Calculations on the elementary step Ti(C₂H₅)F₃* + H* ⟶ TiF₃* + C₂H₆* on Al-terminated γ-phase TiAl(110) with harmonic transition-state theory on RPBE//rev-vdW-DF2 (remark: a much lower path may exist) yield a log₁₀(k1/s⁻¹), forward step, per site with θ = 1 for each adsorbed reactant, T = 200 °C of 3.0, a log₁₀(k1/s⁻¹), forward step, per site with θ = 1 for each adsorbed reactant, T = 300 °C of 4.9 and a log₁₀(k1/s⁻¹), forward step, per site with θ = 1 for each adsorbed reactant, T = 400 °C of 6.3. With harmonic transition-state theory on r²SCAN+rVV10//rev-vdW-DF2, we obtain for CH₃CH₂CHC_ad → CH₃CHCHC_ad + H_ad on TiSi₂(021) (C49 phase, Si termination, axes b > c > a) (remark: the same calculation in rev-vdW-DF2 missed its lab check on barriers) a 200 °C forward rate constant, log10(k/s⁻¹) of 5.4, a 300 °C forward rate constant, log10(k/s⁻¹) of 6.8, a 400 °C forward rate constant, log10(k/s⁻¹) of 7.7 and a log10 of the site-normalized backward rate constant in s⁻¹ at unit coverages, 300 °C of 4.3. Calculations on the reaction Ru(CH2CHCHCH2)(PhEt)* → Ru(cyclo[C(CHCH3)CHCHCHCHCH])(CH2CHCHCH2)* + H* on Ru(0001) (PhEt: ethylbenzene) with harmonic transition-state theory on r²SCAN+rVV10//rev-vdW-DF2 (remark: the same calculation in rev-vdW-DF2 missed its lab check on barriers) yield a 200 °C forward rate constant, log10(k/s⁻¹) of 9.1, a 300 °C forward rate constant, log10(k/s⁻¹) of 9.8, a 400 °C forward rate constant, log10(k/s⁻¹) of 10.3, a log10 of the site-normalized backward rate constant in s⁻¹ at unit coverages, 300 °C of -3.7 and a log10 of the probability of reaction per surface impingement from the gas at 300 °C of 0.0. Calculations on the reaction SiH2F2* → SiHF2* + H* on Si-terminated MnP-type RhSi(011) (axes b < a < c) with harmonic transition-state theory on optB88-vdW//rev-vdW-DF2 (remark: the same calculation in rev-vdW-DF2 missed its lab check on barriers; the barrier may be too low, as DFT didn't follow the whole path) yield a 200 °C forward rate constant, log10(k/s⁻¹) of 13.0, a 300 °C forward rate constant, log10(k/s⁻¹) of 13.0, a 400 °C forward rate constant, log10(k/s⁻¹) of 13.0, a log10 of the site-normalized backward rate constant in s⁻¹ at unit coverages, 300 °C of 5.5 and a log10 of the probability of reaction per surface impingement from the gas at 300 °C of 0.0. Calculations on the reaction Rh(acac)(CO)2* + O* → Rh(acac)(CO)* + CO2* on Rh(111) precovered with 5.1 O per nm² (1.57 nm² cell, acac: acetylacetonate) with harmonic transition-state theory on RPBE//rev-vdW-DF2 (remark: the barrier may be too low, as DFT didn't follow the whole path; DFT didn't follow the whole path; may be too fast, as any rise to the separated fragments isn't counted) yield a log₁₀(k1/s⁻¹), forward step, per site with θ = 1 for each adsorbed reactant, T = 200 °C of -2.6, a log₁₀(k1/s⁻¹), forward step, per site with θ = 1 for each adsorbed reactant, T = 300 °C of 0.1 and a log₁₀(k1/s⁻¹), forward step, per site with θ = 1 for each adsorbed reactant, T = 400 °C of 2.1. Calculations on the reaction chain-C6* → CCCCC* + C* on Si-terminated Mo3Si(110) (chain-C6: a chain of bare carbon atoms) with harmonic transition-state theory on optB88-vdW//rev-vdW-DF2 (remark: the same calculation in rev-vdW-DF2 missed its lab check on barriers) yield a 200 °C forward rate constant, log10(k/s⁻¹) of 2.4, a 300 °C forward rate constant, log10(k/s⁻¹) of 4.4, a 400 °C forward rate constant, log10(k/s⁻¹) of 5.7 and a log10 of the site-normalized backward rate constant in s⁻¹ at unit coverages, 300 °C of 8.1. Calculations on the reaction Mo(OH)* → Mo* + OH* on Si-terminated hexagonal MoSi2(10-11) with harmonic transition-state theory on r²SCAN+rVV10//rev-vdW-DF2 (remark: the same calculation in rev-vdW-DF2 missed its lab check on barriers; the saddle has no imaginary mode on a rigid slab) yield a 200 °C forward rate constant, log10(k/s⁻¹) of 2.4, a 300 °C forward rate constant, log10(k/s⁻¹) of 4.0, a 400 °C forward rate constant, log10(k/s⁻¹) of 5.1 and a log10 of the site-normalized backward rate constant in s⁻¹ at unit coverages, 300 °C of 9.1. Calculations on the reaction SiH2* → SiH* + H* on Ru/Si-terminated CsCl-type RuSi(110) with harmonic transition-state theory on rev-vdW-DF2 (remark: this method missed its lab check on barriers) yield a 200 °C forward rate constant, log10(k/s⁻¹) of 9.3, a 300 °C forward rate constant, log10(k/s⁻¹) of 10.0, a 400 °C forward rate constant, log10(k/s⁻¹) of 10.5 and a log10 of the site-normalized backward rate constant in s⁻¹ at unit coverages, 300 °C of 10.5. Calculations on the CHCCHCC* fragmentation step giving CHCCH* + C2* on an Mo(110) slab with harmonic transition-state theory on optB88-vdW//rev-vdW-DF2 (remark: the same calculation in rev-vdW-DF2 missed its lab check on barriers; the barrier may be too low, as DFT didn't follow the whole path) yield a 200 °C forward rate constant, log10(k/s⁻¹) of 3.2, a 300 °C forward rate constant, log10(k/s⁻¹) of 4.9, a 400 °C forward rate constant, log10(k/s⁻¹) of 6.1 and a log10 of the site-normalized backward rate constant in s⁻¹ at unit coverages, 300 °C of 0.6. With harmonic transition-state theory on r²SCAN+rVV10//rev-vdW-DF2, we obtain for *Al(C₂H₅)₂Cl → *Al(C₂H₅)₂ + *Cl on the Al/Ni-terminated NiAl(110) facet (remark: the same calculation in rev-vdW-DF2 missed its lab check on barriers; no saddle was found on the path) a 200 °C forward rate constant, log10(k/s⁻¹) of 12.8, a 300 °C forward rate constant, log10(k/s⁻¹) of 13.0, a 400 °C forward rate constant, log10(k/s⁻¹) of 13.1, a log10 of the site-normalized backward rate constant in s⁻¹ at unit coverages, 300 °C of 12.8 and a log10 of the probability of reaction per surface impingement from the gas at 300 °C of 0.0. With harmonic transition-state theory on r²SCAN+rVV10//rev-vdW-DF2, we obtain for the fragmentation of surface-bound Al(N(CH₃)₂)Cl into AlCl and N(CH₃)₂ adsorbates on the aluminum-terminated (110) facet of Al₃Ti (remark: the same calculation in rev-vdW-DF2 missed its lab check on barriers) a 200 °C forward rate constant, log10(k/s⁻¹) of 2.5, a 300 °C forward rate constant, log10(k/s⁻¹) of 4.4, a 400 °C forward rate constant, log10(k/s⁻¹) of 5.8 and a log10 of the site-normalized backward rate constant in s⁻¹ at unit coverages, 300 °C of 8.1. With harmonic transition-state theory on r²SCAN+rVV10//rev-vdW-DF2, we obtain for Ta(CH₃)Cl(ads) → Ta(CH₃)(ads) + Cl(ads) on Al-terminated Al₃Ta(110) (remark: the same calculation in rev-vdW-DF2 missed its lab check on barriers) a 200 °C forward rate constant, log10(k/s⁻¹) of 3.2, a 300 °C forward rate constant, log10(k/s⁻¹) of 4.8, a 400 °C forward rate constant, log10(k/s⁻¹) of 6.0 and a log10 of the site-normalized backward rate constant in s⁻¹ at unit coverages, 300 °C of 11.4.